DFT results

Au8In2Ga [Immm]
functional: DFT (r2SCAN)
colour parameter L*: 86
CIELAB red-green coordinate a*: 0.00
yellowness (b*): 3
chroma (C*_ab): 3

Sc4SiAsTe2 [P2/m]
functional: DFT (r2SCAN)
DOS at E_F with SOC: 0.33 per eV per atom

NaGaBr3 [P21/m]
functional: r2SCAN+rVV10
m_e* along b: 0.84 m₀
conduction-band effective mass at 15° from [10−1]: 1.1 m₀
electron eff. mass (23° off the (100) normal): 1.7 m₀

CdHgKF6 [P312]
functional: DFT (r2SCAN)
formation energy from the elements: -2.02 eV atom⁻¹

CaSbS2I [C2/m]
functional: r2SCAN + SOC
valence-band spin-splitting energy: 0.00 meV
coefficient α of the SOC-induced valence-band spin splitting: 0.00 eV Å
spin splitting of the conduction band: 0.00 meV
conduction band spin splitting parameter α_c: 0.00 eV Å

Pt4Ti2ZrSb4 [I-42m]
functional: DFT (r2SCAN)
bulk modulus: 129 GPa

C14H16F2O2 [P-1]
functional: r2SCAN+rVV10
conduction-band effective mass at 21° from [1−10]: 2.6 m₀
conduction-band effective mass at 7° from [110]: 7.3 m₀
electron effective mass at 6° from c*: 27 m₀

NiMoP2 [P63/mmc]
functional: DFT (r2SCAN)
real part of the dielectric constant at a wavelength of 633 nm: 12
optical dielectric constant (imaginary part, 633 nm): 21

InCa8N4 [I4/m]
functional: DFT (r2SCAN)
magnetization: 0.040 T
spin polarization of the density of states at the Fermi level: -28 %

CaCo2Ga3 [P6/mmm]
functional: DFT (r2SCAN)
remark: metallic, and in good metals electrons carry most of the heat
K/G: 1.67
longitudinal sound velocity: 5.30 km s⁻¹
transverse wave speed c_T: 3.06 km s⁻¹
Debye velocity: 3.39 km s⁻¹
Θ_D: 401 K
glass limit of κ_lat: 1.0 W/m-K

Y3Mg3CuSn2 [P-62m]
functional: DFT (r2SCAN)
principal EFG component V_zz at the Y site: -2.63 ×10²¹ V/m²
EFG asymmetry parameter η at the Y site: 0.37
principal EFG component V_zz at the Mg site: -0.64 ×10²¹ V/m²
EFG asymmetry parameter η at the Mg site: 0.76
magnitude of the Mg quadrupole coupling constant: 3.08 MHz
highest Mg NQR frequency: 0.848 MHz

ordered Cs0.8Rb0.2At [Immm]
functional: r2SCAN+rVV10
closest Rb–At contact distance: 3.77 Å
closest Cs–At contact distance: 3.88 Å

Ag5Zn6Al [C2/m]
functional: DFT (r2SCAN)
(ρλ)_max (worst transport axis): 10.8 ×10⁻¹⁶ Ω m²

Lu2PoO2 [I4/mmm]
functional: r2SCAN shifted to the HSE06 gap
theoretical onset energy in excess of the band gap E_g: 1.38 eV
direct optical absorption onset E_onset at 10 μm⁻¹: 2.38 eV
direct optical absorption coefficient α at λ = 589 nm: 0.00 per μm
ideal solar cell efficiency η (thickness L = 0.5 μm, direct absorption): 4.7 %

Rh2AlSi [Cmcm]
functional: DFT (r2SCAN)
450 nm reflectance: 41 %
550 nm reflectance: 39 %
633 nm reflectance: 37 %
650 nm reflectance: 38 %

pyrochlore ytterbium stannate
functional: DFT (r2SCAN)
net magnetization: 0.18 μB/atom

C9H12ClCuN5O6 [P-1]
functional: r2SCAN+rVV10
conduction-band effective mass: 6.00 m₀

NiSc4B14 [P4/mnc]
functional: DFT (r2SCAN)
interband imaginary permittivity ε″ at 0.5 eV: 78
interband imaginary permittivity ε″ at 0.75 eV: 36
interband imaginary permittivity ε″ at 1 eV: 22
interband imaginary permittivity ε″ at 1.25 eV: 17
interband imaginary permittivity ε″ at 1.5 eV: 17
interband imaginary permittivity ε″ at 2 eV: 15

C4H8Cl2CoO2 [C2/c]
functional: r2SCAN+rVV10
T_C: 1.5 K
mean-field transition temperature T_MF: 3.2 K
paramagnetic Curie–Weiss temperature: 3.2 K
total magnon bandwidth W_mag: 0.98 meV
spin wave stiffness D: 1.4 meV Å²
exchange stiffness: 0.01 pJ/m

IrLa2Ge [P21/m]
functional: DFT (r2SCAN)
bulk modulus: 71 GPa

AlLaTeO6 [P-31c]
functional: DFT (r2SCAN)
mean Bader effective charge Q_B of La: 2.32 e
mean Bader effective charge Q_B of Al: 2.59 e
mean Bader effective charge Q_B of Te: 3.45 e
mean Bader effective charge Q_B of O: -1.39 e

ordered ScIn0.8Al0.2 [P4/mmm]
functional: DFT (r2SCAN)
net magnetization: 0.00 μB/atom

C11H13FO4 [C2]
functional: r2SCAN+rVV10
energy above hull (E_hull): 228 meV per atom
cohesive energy: 4.78 eV atom⁻¹
density: 1.55 g/cm³

PtPd4MnAs [P4/mmm]
functional: DFT (r2SCAN)
magnitude of the As quadrupole coupling constant: 15.1 MHz
highest As NQR frequency: 7.53 MHz

Ga2Ir2CoMn2V [P-4m2]
functional: DFT (r2SCAN)
⟨ε_2^inter⟩ (800–2500 nm): 28

Hg3Na2S4 [Pbca]
functional: DFT (r2SCAN)
electron effective mass along the a axis: 0.33 m₀
m_e* along b: 0.54 m₀
electron effective mass along c: 0.75 m₀

Pt4CuZnAl2 [R-3m]
functional: DFT (r2SCAN)
principal EFG component V_zz at the Cu site: -0.09 ×10²¹ V/m²
EFG asymmetry parameter η at the Cu site: 0.00
magnitude of the Cu quadrupole coupling constant: 0.472 MHz
highest Cu NQR frequency: 0.236 MHz
principal EFG component V_zz at the Zn site: -0.04 ×10²¹ V/m²
principal EFG component V_zz at the Al site: 0.12 ×10²¹ V/m²

C14H14B2N2NiO8S4 [P-1]
functional: r2SCAN+rVV10
S 3p orbital occupancy per atom: 4.2
mean energy of the filled sulfur 3p states measured from the valence band edge: -3.52 eV

PbAl(OH)2F3 [P-1]
functional: r2SCAN+rVV10
shear modulus: 23.2 GPa
Young's modulus (Y): 61.6 GPa
negative ratio of transverse to axial strain: 0.33
density: 5.58 g/cm³
inverse volume compressibility: 53.6 GPa
universal anisotropy: 2.4
experimental value: density 5.47 g/cm³ (artroeite, single crystal, X-ray cell)

SbOF3 [P212121]
functional: r2SCAN + SOC
valence-band spin-splitting energy: 1 meV
spin splitting of the conduction band: 0.00 meV

GaZrSc2N [P4/mmm]
functional: DFT (r2SCAN)
Ga 4p orbital occupancy per atom: 2.7
normalized first moment of the occupied Ga 4p projected density of states about E_F: -2.35 eV
N 2p orbital occupancy per atom: 4.2
normalized first moment of the occupied N 2p projected density of states about E_F: -4.94 eV

Mg6Ca6Sr [Immm]
functional: DFT (r2SCAN)
mean Sr Bader volume: 28.5 Å^3
mean Ca Bader volume: 20.9 Å^3
mean Mg Bader volume: 47.6 Å^3